DFT results

orthorhombic Ti4SiC2 in #63, (130) surface plane by r2SCAN => surface energy σ 1.96 J m⁻²
Cr3Rh7 in C2/m, (30-1) surface by r2SCAN => surface energy σ 2.55 J m⁻²
hexagonal Pd2Au3In3 in #189, (0001) surface plane by r2SCAN+rVV10 => surface energy σ 1.24 J m⁻²
Ba2Tm2Zn8O13 in Cm, (010) surface by r2SCAN => surface energy σ 1.20 J m⁻²
Rh2O3(II)-type Al2O3, (001) surface plane by r2SCAN => surface energy σ 1.96 J m⁻²; vs expt.: Al2O3 (phase not stated): mean surface energy 0.905 J/m² (polycrystal)
rhombohedral TlZnGaO4 in #160, (11-20) surface plane by r2SCAN => surface energy σ 0.97 J m⁻²
tetragonal La2MgIn8 in #123, (112) surface plane by r2SCAN => surface energy σ 0.69 J m⁻²
hexagonal Sc4GeN3 in #194, (10-11) surface plane by r2SCAN => surface energy σ 1.68 J m⁻²